Calculated properties

HSE06 hybrid DFT gives a defect pair of a substitutional gold dopant and a substitutional aluminum dopant in c-Si (charge 0, spin 1, about C3v symmetry, nucleus: Si with 4 Si at 2.35 to 2.36 Å, 7.73 Å from the atom with the most spin, mean of 6 alike) (remark: the ground state is unsure; the isotropic part lacks core polarization) a ²⁹Si Fermi contact term of -2.68 MHz and a silicon-29 dipolar hyperfine coupling constant (A∥ − A$_{iso}$)/2 of -0.95 MHz.